According to r²SCAN, Au₂PtMg₈ (C2/m) has a real part of the dielectric constant at a wavelength of 633 nm of -13 and an ε″(633 nm) of 19.

According to r²SCAN, MgZn2-type Os₂Sm has a real part of the dielectric constant at a wavelength of 633 nm of -5.0 and an ε″(633 nm) of 36.